IrNb4Ru4 in I4/mmm, No. 139 / DFT (r2SCAN) / Vzz at the Nb nucleus 3.14 ×10²¹ V/m² / ηQ(Nb) 0.39 / unsigned quadrupole coupling constant (QCC) of Nb 24.3 MHz / highest pure quadrupole resonance frequency of niobium 4.00 MHz / Vzz at the Ru nucleus -3.10 ×10²¹ V/m² / ηQ(Ru) 0.75
O24P6SSr10 in P-3, No. 147 / DFT (r2SCAN) / me* 0.91 m_e